Simulation summary

B3LYP-D4/C-PCM with no outer waters gives [La(C2H3O2)2(H2O)5]⁺ dissolved in water (distorted capped square antiprismatic, singlet, ligand bound by 4 carboxyl O; ligand, in any protonation state: acetate) a shortest distance from La to a coordinated carboxyl O atom of 2.629 Å, a max r(La–O) for bound carboxyl O of 2.639 Å, a r_min(La–O_water) of 2.641 Å and a longest La–OH2 bond length of 2.655 Å.